Task: estimate the WC result for Ta4FeCu [P4/mcc].
Answer: density of states N(E) averaged over approximately E_F ± 0.4 eV 1.104 states/eV per atom

Q: What does SG4 give for the H(i)^0 defect in Hf3Zr2C5 [I4/mmm] (50-atom cell, from the pure elements) (remark: doubtful: it includes the strain energy of another functional's geometry)?
A: The defect formation enthalpy ΔH_f is 0.54 eV.

Q: What does DFT-PBEsol give for YRh3B2 [P6/mmm]?
A: The density of states N(E) averaged over approximately E_F ± 0.4 eV is 0.380 states/eV per atom.

Q: What does DFT-HSE06 give for CdCu5As2S6Se2 [Pm] (far pair) (remark: doubtful: it includes the strain energy of another functional's geometry)?
A: The binding energy E_b of the defect pair (negative for attraction) is -0.230 eV.

Task: estimate the DFT-PBEsol result for the In(Ge) defect in Ni9Ge2As [P4/mmm] (1 in 8) (remark: doubtful: the average over energy may be far from the value at the Fermi level itself, and can even change the other way).
Answer: density of states N(E) averaged over approximately E_F ± 0.4 eV 0.655 states/eV per atom

Q: What does DFT-PBEsol give for the (100) GdNi4As2 surface [P42/mnm] (14.4 Å film)?
A: The surface formation energy is 1.80 J/m2.

Q: What does PBEsol+U give for Ag3MnP2O8 [P-1]?
A: The maximum local spin moment is 3.792 μ_B.

Q: What does AM05 give for the V(Se)^0 defect in a sheet of CaMgP2Se6 (30-atom cell) (remark: doubtful)?
A: The ionization energy is 6.23 eV.

Task: estimate the DFT-PBEsol result for Na3LuCl6 [R-3].
Answer: stiffness matrix element C13 17.97 GPa, stiffness matrix element C33 38.10 GPa, stiffness matrix element C44 12.40 GPa, ν_H 0.309, longitudinal wave speed c_L in a polycrystal 3.486 km/s and polycrystalline shear wave velocity 1.833 km/s

Task: estimate the HSE06+D3(BJ) result for Al substituting for Sn (site 2 of 2) in ZrNbSn2S8 [Pm] (1 in 8).
Answer: density of states N(E) averaged over approximately E_F ± 0.4 eV 0.149 states/eV per atom

Q: What does DFT (LDA) give for a neutral B vacancy in Ti2TaB6 [P-31m] (27-atom cell)?
A: The density of states N(E) averaged over approximately E_F ± 0.4 eV is 0.165 states/eV per atom.

Q: What does r²SCAN+D3(BJ) give for a two-dimensional (2D) nanosheet of TaMnTe2 [P21/c] (1 layer) (remark: doubtful)?
A: The net magnetic moment μ is 0.70 Bohr magnetons per atom.

Q: What does MS2 give for WN [Pm-3m]?
A: The density of states N(E) averaged over approximately E_F ± 0.4 eV is 0.288 states/eV per atom.

Task: estimate the DFT-PBEsol result for In2Al6SnSb7 [Imm2] (middle pair) (remark: doubtful: the reference from which the result counts may be unsound).
Answer: binding energy E_b of the defect pair (negative for attraction) -0.152 eV

Q: What does HSE03 give for the (11-20) surface of RbLi2AcBi2 [P-3m1] (7.3 Å film)?
A: The ionization energy is 3.61 eV.

Q: What does vdW-DF2 give for the (001) Gd2CoAl4Ge2 surface [I4/mmm] (9.7 Å film)?
A: The net magnetic moment μ is 1.53 Bohr magnetons per atom.

Q: What does DFT-HSE06 give for PbAl2SnO6 [Amm2] (remark: doubtful: it includes the strain energy of another functional's geometry)?
A: The ΔE_f is -2.10 eV per atom.

Task: estimate the SevenNet-l3i5 (machine-learned potential) result for AlSiO3 [P-31m].
Answer: stiffness matrix element C44 42.56 GPa, ν_H 0.254, longitudinal wave speed c_L in a polycrystal 8.405 km/s, polycrystalline shear wave velocity 4.827 km/s and Debye temperature Θ_D from the average sound velocity 711.4 K

Q: What does WC give for the (001) surface of Ru2O5 [C2/m] (9.7 Å film)?
A: The work function φ is 6.29 eV.

Q: What does HISS+SOC give for YSc4InN6 [P3m1]?
A: The theoretical largest eigenvalue gap in the neighborhood of the Fermi level is 1.931 eV and the theoretical energy gap between occupied and unoccupied states is 1.931 eV.

Q: What does optB88-vdW give for a (110)-oriented slab of PtAl (about 9 Å thick)?
A: The work function φ is 4.90 eV.

Q: What does DFT-r2SCAN give for the Au(I)^0 defect in Sr4AuN2I [R-3m] (32-atom cell)?
A: The average outward breathing displacement of the defect's nearest neighbours is -0.044 angstrom and the maximum displacement of a host atom from its unrelaxed position is 0.045 angstrom.

Q: What does DFT-r2SCAN give for TiMn2Ga5 [I4/mmm]?
A: The compression modulus is 97 GPa.

Task: estimate the DFT-r2SCAN result for Li3AlGa2O6 [Cm].
Answer: effective mass of electrons 0.37 mₑ

Task: estimate the DFT-r2SCAN result for the Ta(Nb) defect in NbIr2Rh [P4/mmm] (12.5% Ta).
Answer: a-axis lattice constant 3.895 angstrom, c lattice constant 3.874 angstrom, average of the 12 shortest interatomic distances from the doping site 2.749 angstrom and relative change in volume per atom -0.013 %

Task: estimate the r²SCAN+D3(BJ) result for the V(Mg)^0 defect in Ca2Mg3Zn [R-3m] (24-atom cell, from the pure elements) (remark: doubtful).
Answer: defect formation enthalpy ΔH_f 1.10 eV

Q: What does DFT (LDA) give for the (110) ScIrCoGa surface [F-43m] (12.9 Å film) (remark: doubtful: it includes the strain energy of another functional's geometry)?
A: The surface formation energy is 2.23 J/m2.

Q: What does rMGGAC give for the (110) L10 CoNi surface (6.9 Å film) (remark: doubtful: the run may have ended in a false, metastable or unconverged electronic or spin state)?
A: The work function φ is 4.60 eV.

Q: What does DFT-HSE06 give for the Ge(Si) defect in wurtzite-stannite MgCu2SiSe4 (1 in 4)?
A: The substitutional energy is 0.54 eV.

Q: What does PET-MAD-S 1.6 (machine-learned potential) give for the (110) Ra2YMoO6 surface [Fm-3m] (8.9 Å film)?
A: The surface formation energy is 1.26 J/m2.

Q: What does TM give for the Mg(Sn)^0 defect (site 1 of 2) in MgSn2ZnO4 [Pm] (32-atom cell)?
A: The theoretical largest eigenvalue gap in the neighborhood of the Fermi level is 1.780 eV and the theoretical energy gap between occupied and unoccupied states is 1.780 eV.

Task: estimate the DFT-HSE06 result for the (110) LaPtAs surface [I41md] (5.9 Å film).
Answer: theoretical electronic band gap 0.65 eV